DFT results

Formula; Symmetry; Functional; Remark; Formation energy from the elements [eV atom⁻¹]
MgScCo3Ni; R3m, no. 160; OFR2; doubtful: it includes the strain energy of another functional's geometry; -0.26